Calculated properties

At the r2SCAN+rVV10 level, the reaction Al* + F* + C2H6(g) → Al(C2H5)* + HF(g) at a top Al atom (originally bonded to 5 F) on α-AlF$_3$, (11$\bar{2}$0) surface (surface area of 1.39 nm² per cell) (remark: not checked against measurements) shows a reaction energy ΔE for taking up the ligand of 1.88 eV.
At the HSE06 ΔSCF on r2SCAN geometries level, an O atom (of a hydroxyl; neighbours Zn at 2.00 Å (which has 4 O), In at 2.26 Å (5 O), In at 2.40 Å (5 O); H at 0.983 Å; 0.98 Å from the defect) at interstitial H (charge +1; as a hydroxyl; nearest metals Zn at 2.6 Å, In at 2.7 Å, In at 3.0 Å, In at 3.0 Å and In at 3.0 Å) in a-InGaZnO (In:Ga:Zn = 2:1:1) (remark: a learned potential made the glass; includes a lasting rearrangement of the glass; without the cell's charged background, about 0.2 eV higher per unit of positive charge) shows an E$_B$(O 1s) − ⟨E$_B$(O 1s, defect-free film)⟩ of 1.29 eV.
According to r²SCAN, Ru substituting for Si at the coincidence interface of Si-terminated CoSi2(111) with Ru(0001) (one solute atom per 0.86 nm², matched at 7:13 surface cells, rotated by 5.2°, Ru strained by 2% and 2%) (remark: this method missed its lab check; an idealized interface, with no sites tried inside the Ru; the conductor would break within itself first) has a Rice-Wang embrittlement energy per solute atom, signed negative for embrittlers and positive for cohesion enhancers, solute ending up on the CoSi$_2$ fracture surface of -0.71 eV and a change in Griffith work of interfacial separation due to the solute, per unit area, solute on the CoSi$_2$ free surface after cleavage of -0.13 J/m².
At the r²SCAN level, an H on metal at an O vacancy holding two H (charge +2) in amorphous In-Ga oxide (In:Ga = 1:5) (remark: such values missed their lab check, which had only other elements; a learned potential made the glass; some sites include a lasting rearrangement of the glass) shows an unsigned quadrupolar coupling C_Q of the ²H nucleus, average of 9 sites of 0.068 MHz, a ²H quadrupole coupling e²qQ/h (C_Q), smallest magnitude among 9 sites of 0.040 MHz, an upper end of the range of ²H C_Q magnitudes at 9 sites of 0.082 MHz and a site-to-site variation in the absolute ²H quadrupole coupling constant C_Q (1σ, 9 sites) of 0.013 MHz.
According to harmonic transition-state theory on rev-vdW-DF2, N$_2$H$_4$* → NH$_2$NH* + H* on Cp-precovered Ir(211) (1.6 Cp/nm²) (in-plane cell area 1.82 nm²) (remark: this method missed its lab check on clean surfaces' barriers) has a log10 k$_{fwd}$ (s⁻¹) at 200 °C of 8.6, a log10 k$_{fwd}$ (s⁻¹) at 300 °C of 9.4, a log10 k$_{fwd}$ (s⁻¹) at 400 °C of 9.9 and a log10 k$_b$ (s⁻¹ per site, unit coverages) at 300 °C of 1.8.
According to HSE06, a Mn–In defect pair ($\mathrm{Mn_{Ga}}$–$\mathrm{In_{Ga}}$) in wurtzite gallium mononitride (charge +2, spin 1, about C1 symmetry, nucleus: Ga with 4 N at 1.92 to 2.04 Å, 3.24 Å from the atom with the most spin, mean of 2 alike) has a C$_Q$(⁶⁹Ga) of 33.1 MHz, a η$_Q$ of 0.11, a net spin within the atom's Voronoi cell of 0.008 electrons, a s-projected spin magnetization within the atom's PAW sphere of 0.003 electrons and a p-projected spin magnetization within the atom's PAW sphere of 0.006 electrons.
At the r2SCAN with half a core hole level, an O atom (neighbours Ga at 1.86 Å (which has 4 O), Ga at 1.89 Å (5 O), Ga at 1.92 Å (4 O)) in amorphous Ga2O3 (defect-free, quenched sample 7, 1 eV broadening, energy scale calibrated to ZnO's measured peak) (remark: not checked against measurements; a learned potential made the glass) shows an O K-edge XANES peak height (absolute cross section, peak 1 of 2) of 1.42 Mb and a cross section at the 2nd of 2 maxima in the O K-edge NEXAFS of 0.81 Mb.
At the r²SCAN level, near-interface In vacancy in Al$_2$O$_3$/In$_{0.5}$Ga$_{0.5}$As(110) (d = 7.0 Å from interface 2 into In$_{0.5}$Ga$_{0.5}$As, bottom (110) face of In$_{0.5}$Ga$_{0.5}$As facing Al$_2$O$_3$, 4-fold As coordination) (remark: one site in one model; one charge is only metastable; the defect moves or rebonds away from this site; the same calculation in HSE06 missed its lab check) shows a +3/+1 CTL relative to the In$_{0.5}$Ga$_{0.5}$As VBM of -0.17 eV, a +2/+1 CTL relative to the In$_{0.5}$Ga$_{0.5}$As VBM of -0.46 eV, a +1/0 CTL relative to the In$_{0.5}$Ga$_{0.5}$As VBM of 0.46 eV and a +1/-2 CTL relative to the In$_{0.5}$Ga$_{0.5}$As VBM of 0.21 eV.
According to HSE06, a Mg–Be defect pair ($\mathrm{Mg_{Si}}$–$\mathrm{Be_{Si}}$) in 4H-carborundum (4H polytype, charge 0, spin 1, on the hexagonal site of Si and the hexagonal site of Si, about C1 symmetry, nucleus: Mg with 4 C at 2.13 to 2.16 Å, part of the defect, 2.13 Å from the atom with the most spin) (remark: may be spin-contaminated; the isotropic part lacks core polarization) has a smallest-magnitude principal value of the ²⁵Mg hyperfine tensor of 10.7 MHz, a magnesium-25 hyperfine interaction along the principal axis of second-strongest coupling of 11.3 MHz and a principal value of A(²⁵Mg) with the greatest magnitude of 12.9 MHz.
At the rev-vdW-DF2 level, SiCl4 adsorbed on Co/Si-terminated CoSi(100) precovered with 3.4 CH2CHCH2 per nm² (1.17 nm² cell) shows a r$_{max}$(Cl–Si), adsorbate-internal bonds of 2.04 Å.
At the HSE06 level, a Nb–Cl defect pair ($\mathrm{Nb_{Zr}}$–$\mathrm{Cl_{O}}$) in monoclinic zirconium(IV) oxide [P2$_1$/c, No. 14] (lowest formation energy configuration for each q) (remark: the supercell may bias an open shell's anisotropy; not checked against measurements) shows a defect level E(0/-1) − E$_v$, hydrostatic strain with ΔV/V₀ = -1.5% of 5.069 eV, a defect level E(0/-1) − E$_v$, hydrostatic strain with ΔV/V₀ = +1.5% of 4.999 eV, a thermodynamic transition level ε(0/-1) relative to the valence band maximum under -2% biaxial strain in the (001) plane of 5.078 eV, a thermodynamic transition level ε(0/-1) relative to the valence band maximum under +2% biaxial strain in the (001) plane of 5.000 eV, a Fermi level above E$_V$ at which the stable charge state changes between 0 and -1, at -1% strain under uniaxial stress along [100] of 5.065 eV and a Fermi level above E$_V$ at which the stable charge state changes between 0 and -1, at +1% strain under uniaxial stress along [100] of 4.985 eV.
According to HSE06, interstitial Ta in cubic ordered AlSb$_{0.125}$As$_{0.875}$ [F$\bar{4}$3m, No. 216] (ordered alloy) (remark: a lower state may be missing; this method missed its lab check) has a most positive stable charge of 2 e and a lowest stable defect charge state of 0.00 e.
According to r2SCAN ΔSCF on r2SCAN+rVV10 geometries, a C atom (in C4H12N2Si; bonded to 2 H and N) of the adsorbed product of the step N-SiH(NMe2)2* + H → N-SiH(NMe2)(NMeCH2)* + H2 (earlier: SiH(NMe2)3 binds at N-H and loses NMe2 as HNMe2) on β-Si$_3$N$_4$(0001) (6.0 NH$_2$/nm², 6.0 NH/nm²) (surface coverage 0.67 nm⁻²) (remark: not checked against measurements; the product may have lower forms; about the mean of a spin-split line) has an initial-state C 1s binding-energy shift vs. C bound to 3 H and N in gas-phase tris(dimethylamino)silane (TDMAS) of -0.82 eV.
According to RPBE on r2SCAN geometries, N-site Pt in hexagonal Ti$_2$AlN [P6$_3$/mmc, No. 194] (remark: not checked against measurements) has a defect formation energy of dissolved Pt, chemical potentials set by bulk Pt and N$_2$ of 6.56 eV.
At the r2SCAN+rVV10//rev-vdW-DF2 level, the reaction 5 MoOCl4(g) + 8 SiH3N(CH3)2(g) → Mo5Si3(s) + 5 SiCl4(g) + 3 CH3NCH2(g) + 5 HCN(g) + 5 CO(g) + 26 H2(g) (remark: this method missed its lab check, putting depositions too far uphill) shows a reaction energy from total electronic energies of 11.90 eV, a Gibbs free energy of reaction at 200 °C and 1 bar partial pressure of each gas of -10.61 eV, a Gibbs free energy of reaction at 300 °C and 1 bar partial pressure of each gas of -14.43 eV and a Gibbs free energy of reaction at 400 °C and 1 bar partial pressure of each gas of -18.29 eV.
According to LAK on r2SCAN geometries, a Ga atom (bonded to 4 O; 3.47 Å from the defect) at interstitial H (charge +1; as a hydroxyl; nearest metals Zn at 2.5 Å, Zn at 2.5 Å, In at 2.6 Å, In at 2.7 Å and In at 2.8 Å) in a-InGaZnO (In:Ga:Zn = 1:3:2) (remark: such values missed their lab check; a learned potential made the glass) has a ⁷¹Ga NMR quadrupolar coupling parameter C_Q of 11.0 MHz.
According to PBE0-D3(BJ)/SMD//B3LYP-D4, F⁻-induced cleavage of the Si-C bond of SiF$_3$-CF$_3$ in water (cluster model of an as-deposited or plasma-treated low-k film) (associative pathway, 3 additional explicit waters, etchant concentration 1 mol/L) (remark: this method missed its lab check; the change with temperature is unreliable) has a log10 k (Eyring, per bond, k in s⁻¹, 80 °C, 1 M etchant) of -4.0.
At the r2SCAN+rVV10 level, a surface Hf atom (bonded to 4 O and 2 F, and to C of the adsorbate; 1.1 Å below the adsorbate-free surface's top heavy atom) beside intact adsorbed CO on fluorinated m-HfO$_2$(001) with 7.6 bridging F/nm² (surface coverage 0.95 nm⁻²) (remark: one of several forms of this termination; the surface is metastable, as it has a lower form) shows a smallest bonded Hf–O distance of 1.94 Å, a largest bond length d(Hf–O) of 2.21 Å, a smallest bonded Hf–F distance of 2.10 Å, a largest bond length d(Hf–F) of 2.15 Å and a Hf(surface)-C(adsorbate) bond distance of 2.51 Å.
At the optB88-vdW//rev-vdW-DF2 level, an adlayer of MoO3 on Mo(321) (1.11 nm² cell) (remark: not checked against measurements) shows an integral adsorption energy per adsorbate at 0.9 nm⁻² (negative if bound) of -7.35 eV, an integral adsorption energy per adsorbate at 3.6 nm⁻² (negative if bound) of -7.41 eV, an integral adsorption energy per adsorbate at 7.2 nm⁻² (negative if bound) of -5.72 eV and an integral adsorption energy per adsorbate at 8.1 nm⁻² (negative if bound) of -5.40 eV.
According to r2SCAN+rVV10, the band of the O-H stretch of weakly hydrogen-bonded OH bonded to Hf and Si (one mode per cell) at the reacting site after the step O-HfCl3* + H2Se → O-HfCl2(SeH)* + HCl (earlier: HfCl4 binds at O-H and loses Cl as HCl) on Q³ α-cristobalite SiO$_2$(101) surface (4.9 SiOH nm⁻²) (in-plane cell area of 1.6 nm²) (remark: the product may have lower forms) has an average length of the stretching bonds of 0.977 Å, a longitudinal Cartesian force constant between the bonded atoms of 43.4 eV/Å² and a H···O hydrogen-bond length of 2.24 Å.
According to HSE06, a regular Ge-Ge bond near the nitrogen-incorporated GeO$_2$/Ge(001) interface (distance to interface 2 = 0.1 Å, in a-GeO$_2$, nearest neighbors 3 × Ge, 1 × O) (remark: one site in one model; one charge is only metastable; not converged with the cell's size; this method missed its lab check) has a defect level (0/-1) above E$_V$ of germanium of 2.02 eV, a trap depth below the Ge conduction band, 0/-1 transition of -1.36 eV, an E(0/-1) − E$_V$, with E$_V$ of amorphous GeO$_2$ of 5.37 eV and a conduction band minimum of amorphous GeO$_2$ minus the (0/-1) charge transition level of -0.18 eV.
At the PBEsol ΔSCF on r2SCAN+rVV10 geometries level, an F atom (bonded to C; one of 3 alike) of intact adsorbed CF3 on bare NiSi(010), in the setting Pnma, whose b is the shortest axis (coverage 0.89 per nm²) (remark: its lab check passed, but had no case like this; the thin slab distorts; the surface is metastable, as it has a lower form; at best metastable, as a reacted form is lower) shows a F 1s core-level binding energy (CLBE, Fermi-level reference, aligned to one measured peak) of 686.66 eV.
According to r2SCAN-D4/SMD//B3LYP-D4, the aqueous cleavage of the In-O bond of In(OH)2(H2O)-OZn(OH)(H2O)2 (a cluster model of an oxide of In, Ga, Zn or Sn, such as IGZO or ITO) by oxalic acid (extra explicit waters: 3, etchant: 1 M, path: new group binds to the metal first) (remark: this method missed its lab check; the change with temperature is unreliable; the metal has fewer neighbors than in many solids, so may react far more easily than its film; the metal may hold too few waters; ωB97M-V's barriers on metals are below measured ones; forms with a further bridge, which can be much lower, were left out) has a log10 k (Eyring, per bond, k in s⁻¹, 80 °C, 1 M etchant) of 6.4.
According to r²SCAN, P on Ge's site next to a vacancy of Ge in diamond-cubic Ge [Fd-3m] (at the measured lattice, charge -3, C3v symmetry, atom: the defect's P, with 3 Ge as neighbours) has a maximum eigenvalue of the atom's 3×3 on-site Hessian block (all other atoms frozen) of 9.88 eV/Å², a self-force constant along the middle principal axis with the rest of the lattice frozen of 9.87 eV/Å² and an on-site force constant along the softest direction (all other atoms fixed) of 5.55 eV/Å².
According to rev-vdW-DF2, the surface reaction Si$_2$H$_6$(a) → SiH$_3$SiH$_2$(a) + H(a) on the Si termination of TiSi(210) (unit cell axes b < c < a) (remark: this method missed its lab check; the barrier may be far too high, as the path may not begin at the reactant's lowest pose; no saddle, as the path falls straight to the products) has an energy of the highest point on the proposed path relative to the gas-phase reactant of -1.61 eV.
At the PBEsol level, centrosymmetric orthorhombic (Pbcn) Hf$_{0.75}$Zr$_{0.25}$O$_2$ with Ti dopants on 6.25% of the metal sites (σ = 0, single SQS configuration, Hf$_{23}$Zr$_7$Ti$_2$O$_{64}$) (remark: not checked against measurements) shows a computed electronic band gap (counting any defect levels) of 3.58 eV.
At the ωB97X-D3(BJ) level, the reactant complex of the gas-phase ligand exchange Hf(CH3)3Cl + Al(CH3)3 → Hf(CH3)4 + Al(CH3)2Cl (singlet) shows a Mayer bond order of the additional C–Al bond between the two reactants of 0.74 and a Hirshfeld partial charge summed over the first reactant's atoms of -0.08 e.
According to harmonic transition-state theory on optB88-vdW//rev-vdW-DF2, on Rh(100), the step BH$_2$OC(CH$_3$)(CHC(CH$_3$)(O))(a) → acac(a) + BH$_2$(a) (acac: acetylacetonate) (remark: the same calculation in rev-vdW-DF2 missed its lab check on barriers; further bonds break past the saddle) has a log10 k$_b$ (s⁻¹ per site, unit coverages) at 300 °C of 2.3 and a log10 of the reactive sticking coefficient at 300 °C of 0.0.
At the ωB97M-V//r2SCAN+rVV10 level, the etch step *Ga + *PH2 + HBr(g) → *Ga-Br + PH3(g) (HBr turning PH2 into PH3; once the site has reacted with 2 HBr) on bare GaP(110) (1.25 nm² cell) (remark: not checked against measurements; a better way to the gas may need less; a higher saddle may lie on the way; the saddle covers only a later part of the step) shows a maximum energy climb along the path through desorption, from any state to a later one of 1.01 eV.
At the rev-vdW-DF2 level, the reaction Ti(N(CH3)2)2Cl2* → Ti(N(CH3)2)2Cl* + Cl* on Si-terminated C54-TiSi2(111) precovered with 8.8 Cl per nm² (1.36 nm² cell) (remark: this method missed its lab check on clean surfaces' barriers; the barrier may be too high, as the path starts above the reactants' lowest state; the saddle has no imaginary mode on a rigid slab; the surface itself rearranges; counts from the reactant's rearranged layer; the top may be too high, as its layer is in a higher form than the reactant's; the search may have missed a lower arrangement of the layer; may include a further rebuilding of the surface; it binds differently on the clean surface) shows a transition-state energy relative to that on the clean surface, both referenced to the gas phase of 2.10 eV.
At the PBEsol level, random substitution of copper by germanium in cubic copper [Fm$\bar{3}$m, No. 225] (2.9 for every 100 atomic sites of the perfect crystal) shows a crystallographic density D$_x$ of 9.28 g/cm^3 and a ΔV/V$_0$ vs. the defect-free crystal with equal site count (uncertainty ≥ 0.5 percentage points) of 1.3 %.
According to r2SCAN+rVV10, the band of the C-H stretch of CH bonded to two C and W (the highest in wavenumber of 3 such; 2 modes per cell) at the reacting site after the step aniline → NHPh* + H* (aniline dissociates at a bond to H) on clean W(110) surface (in-plane cell area of 1.1 nm²) (remark: not checked against measurements; the product may have lower forms) has an IR intensity per cell from the dynamic dipole normal to the surface of 0.7 km/mol.